Calculated properties

| compound | symmetry | case | functional | E_form [eV per atom] | experimental value |
|---|---|---|---|---|---|
| SnO | Cmce | - | rev-vdW-DF2 | -1.3 | SnO (P4/nmm): formation enthalpy = -68.4 kcal/mol, or -1.48 eV/atom (single crystal, 298 K) |
| monoclinic Ca2AlTaO6 | P2_1/c | - | r2SCAN | -3.4 | - |
| monoclinic Hg2As3P | Pm | - | r2SCAN | 0.1 | - |
| rhombohedral Cs8TlPb6BiO12 | R3 | - | HSE06 | -1.2 | - |
| beta-BIBO | - | nonmagnetic calculation | r2SCAN | -2.2 | - |
| Ta2NbB2 | P4/mbm | - | r2SCAN | -0.7 | - |
| bcc sulfur(VI) fluoride | Im-3m | - | r²SCAN+rVV10 | -1.9 | - |
| tetragonal V11RuSi4 | I-42m | - | r2SCAN | -0.6 | - |
| tetragonal Pb4Ti3GeO12 | I4mm | - | r2SCAN | -2.3 | - |
| orthorhombic Gd5Sc3O12 | I2_12_12_1 | - | r2SCAN | -3.7 | - |
| monoclinic BaTiOF4 | C2 | - | r²SCANh | -3.9 | - |
| CdZnO2 | Pmc21 | - | r2SCAN | -1.4 | - |
| Re4IrAl2 | I4/mmm | - | r2SCAN | -0.4 | - |
| orthorhombic Cs2ZnTe2 | Ibam | - | HSE06 | -1.0 | - |
| tetragonal Mo3Sb4AsTe2 | I4/mmm | - | r²SCAN+rVV10 | -0.2 | - |
| monoclinic LiAs2O6 | C2/m | - | r²SCAN+rVV10 | -1.4 | - |
| tetragonal InSnSbO6 | P4_2nm | - | r2SCAN | -1.8 | - |
| KNa8V3O3S9 | Cc | - | PBEsol | -1.4 | - |
| orthorhombic silicon ditelluride | Pna2_1 | - | r2SCAN | -0.1 | - |
| tetragonal Be2PtS3 | P-4m2 | - | HSE06 | -1.0 | - |
| Hf6CN5 | C2/m | - | r2SCAN | -1.8 | - |
| K2Sr6Cd7Ge39 | R3 | - | r²SCAN+rVV10 | -0.2 | - |
| cubic NbRu4Ga3 | Im-3m | - | r2SCAN | -0.4 | - |
| monoclinic CsNiO2 | C2/m | - | r²SCAN+U | -1.2 | - |